| Crystal | System | Theory | Remark | O 1s XPS binding energy shift (initial-state approximation) referenced to the mean of all O sites in the defect-free film [eV] | Initial-state ΔBE(O 1s) vs. the same atom without the defect [eV] |
|---|---|---|---|---|---|
| amorphous In-Ga-O with In:Ga = 1:2 | O atom (bonded to 3 Ga; 2.69 Å from the defect) at an O vacancy holding one H (charge -1; as H on metal; the missing O was bonded to 3 Ga; nearest metals Ga at 1.6 Å, In at 2.2 Å, Ga at 2.3 Å, Ga at 2.9 Å and Ga at 3.4 Å) | DFT (r2SCAN) | not checked against measurements; a learned potential made the glass; metals trap two of the electrons, and in HSE06 such forms are almost never as stable as charge +1; without the cell's charged background, about 0.2 eV higher per unit of positive charge; with the core hole its sign may differ | 0.37 | -0.02 |
| amorphous In-Ga-Zn oxide (In:Ga:Zn = 3:2:1) | O atom (bonded to 4 In; 3.15 Å from the defect) at an O vacancy holding one H (charge +1; as H on metal; the missing O was bonded to 3 In; nearest metals In at 2.0 Å, In at 2.5 Å, In at 3.2 Å, In at 3.3 Å and Ga at 3.5 Å) | DFT (r2SCAN) | not checked against measurements; a learned potential made the glass; without the cell's charged background, about 0.2 eV higher per unit of positive charge; with the core hole its sign may differ | -0.15 | 0.06 |
| amorphous Ga-Zn-O with Ga:Zn = 1:2 | O atom (bonded to 1 Ga and 2 Zn; 2.43 Å from the defect) at an O vacancy (charge +2; the missing O was bonded to 1 Ga and 2 Zn; nearest metals Zn at 2.1 Å, Zn at 2.1 Å, Ga at 2.5 Å, Zn at 2.9 Å and Zn at 3.3 Å) | DFT (r2SCAN) | not checked against measurements; a learned potential made the glass; includes a lasting rearrangement of the glass; without the cell's charged background, about 0.2 eV higher per unit of positive charge; with the core hole its sign may differ | -0.10 | 0.26 |
| amorphous In-Ga-Zn-O (In:Ga:Zn = 2:3:1) | O atom (bonded to 2 In, 1 Ga and 1 Zn; 3.13 Å from the defect) at an O vacancy (charge 0; the missing O was bonded to 3 In and 1 Ga; nearest metals In at 1.7 Å, In at 2.3 Å, Ga at 2.5 Å, Ga at 2.8 Å and In at 2.8 Å) | DFT (r2SCAN) | not checked against measurements; a learned potential made the glass; with the core hole its sign may differ | 0.30 | 0.14 |
| amorphous Ga-Zn-O with Ga:Zn = 1:5 | O atom (bonded to 1 Ga and 3 Zn; 2.60 Å from the defect) at an O vacancy holding one H (charge +1; as H on metal; the missing O was bonded to 1 Ga and 3 Zn; nearest metals Zn at 1.9 Å, Ga at 2.0 Å, Zn at 2.0 Å, Zn at 2.4 Å and Zn at 3.1 Å) | DFT (r2SCAN) | not checked against measurements; a learned potential made the glass; without the cell's charged background, about 0.2 eV higher per unit of positive charge; with the core hole its sign may differ | -0.42 | -0.29 |
| amorphous In-Ga-O with In:Ga = 1:1 | O atom (neighbours Ga at 1.84 Å (which has 4 O), In at 2.09 Å (4 O), In at 2.15 Å (6 O); 3.58 Å from the defect) at an O vacancy holding one H (charge -1; as H on metal; the missing O was bonded to 4 In; nearest metals In at 2.0 Å, In at 2.1 Å, In at 2.3 Å, In at 2.4 Å and In at 3.8 Å) | DFT (r2SCAN) | not checked against measurements; a learned potential made the glass; it may ionize in a larger cell; metals trap two of the electrons, and in HSE06 such forms are almost never as stable as charge +1; without the cell's charged background, about 0.2 eV higher per unit of positive charge; with the core hole its sign may differ | 0.08 | -0.35 |
| amorphous InGaZnO4 of low density (5.53 g/cm³) | O atom (bonded to 1 In, 1 Ga and 1 Zn; 2.50 Å from the defect) at an O vacancy with one H 2.7 Å away (charge -1; as H on metal; the missing O was bonded to 2 In and 1 Zn; the metals nearest to the vacant site are Zn at 1.7 Å, In at 1.7 Å, In at 2.3 Å, Zn at 3.2 Å and In at 3.3 Å) | DFT (r2SCAN) | not checked against measurements; a learned potential made the glass; metals trap two of the electrons, and in HSE06 such forms are almost never as stable as charge +1; without the cell's charged background, about 0.2 eV higher per unit of positive charge; with the core hole its sign may differ | -0.12 | -0.07 |
| amorphous In-Zn-O with In:Zn = 1:1 | O atom (bonded to 3 In and 1 Zn; 3.32 Å from the defect) at interstitial H (charge +1; as a hydroxyl; nearest metals In at 2.6 Å, In at 2.7 Å, In at 2.7 Å, In at 2.8 Å and In at 2.9 Å) | DFT (r2SCAN) | not checked against measurements; a learned potential made the glass; without the cell's charged background, about 0.2 eV higher per unit of positive charge; with the core hole its sign may differ | 0.56 | 0.09 |